Simulation summary

At the DD-PBE0 on HSE06 geometries level, Zn on Ga's site next to a vacancy of N in wurtzite GaN (space group P63mc) (charge +1, spin 1/2, about Cs symmetry) (remark: this charge is never the stable one) shows a total gallium spin population of 0.57 electrons, a total nitrogen spin population of 0.34 electrons and a total zinc spin population of 0.09 electrons.